Simulation summary

crystal	space group	method	result
C3H4KN3OS3	P-1	r²SCAN+rVV10	electrons per atom (filled shells, K 3p) 6.0; band centre from the valence band top (filled shells, K 3p) -12.33 eV; electrons per atom (filled shells, C 2p) 2.1; band centre from the valence band top (filled shells, C 2p) -6.56 eV; electrons per atom (filled shells, O 2p) 5.0; band centre from the valence band top (filled shells, O 2p) -4.57 eV
strontium titanium iridium oxide (Sr2TiIrO6)	C2/m	DFT-HSE06	calculated gap of one spin 2.84 eV
zirconium iron germanide (Zr3Fe8Ge)	R3m	DFT-r2SCAN	field gradient Vzz (Ge) -1.94 ×10²¹ V/m²; field gradient's asymmetry (Ge) 0.00; quadrupole coupling size (Ge) 9.18 MHz; highest NQR line (Ge) 1.53 MHz
tantalum palladium phosphide (TaPd5P)	P4/mmm	DFT-r2SCAN	absorption of a small sphere in water (400 to 700 nm) 12 μm²/μm³; absorption of a small sphere in water (700 to 1350 nm) 3.3 μm²/μm³
Be2H2PRb	Cmcm	DFT-r2SCAN	energy above hull 0.0 meV/atom; cohesive energy 3.17 eV/atom; density 2.33 g/cm³
Sr2PdIn7 intermetallic	P-4m2	DFT-r2SCAN	nearest neighbours (In–In) 2.80 Å; nearest neighbours (Pd–In) 2.80 Å; nearest neighbours (Sr–In) 3.61 Å
AmC2FO6Ra	R-3m	DFT-r2SCAN	mean Bader basin volume (Ra) 26.7 Å³; mean Bader basin volume (Am) 16.6 Å³; mean Bader basin volume (C) 3.1 Å³; mean Bader basin volume (O) 13.3 Å³; mean Bader basin volume (F) 15.3 Å³
Ni2Rh9Pt intermetallic	P4/mmm	DFT-r2SCAN	electrons per atom (filled shells, Ni 3d) 8.7; band centre from the Fermi level (filled shells, Ni 3d) -2.27 eV; electrons per atom (filled shells, Rh 4d) 8.2; band centre from the Fermi level (filled shells, Rh 4d) -3.02 eV; electrons per atom (filled shells, Pt 5d) 8.8; band centre from the Fermi level (filled shells, Pt 5d) -4.07 eV
Ba2CrPaS6	P21/c	DFT-r2SCAN	formation energy -1.94 eV/atom
YZn4 intermetallic	I4/mmm	DFT-r2SCAN	interband ε2 (0.5 eV) 86; interband ε2 (0.75 eV) 45; interband ε2 (1 eV) 35; interband ε2 (1.25 eV) 34; interband ε2 (1.5 eV) 38; interband ε2 (2 eV) 26
Ta3Te4S2	C2/m	r²SCAN+rVV10	shear modulus 24.8 GPa; Young's modulus 60.0 GPa; Poisson ratio 0.21; density 8.22 g/cm³; hydrostatic bulk modulus 27.0 GPa; universal anisotropy index 3.2
ScAg8Zn4 intermetallic	I4/mmm	DFT-r2SCAN	mean Bader basin volume (Sc) 13.4 Å³; mean Bader basin volume (Ag) 18.9 Å³; mean Bader basin volume (Zn) 13.5 Å³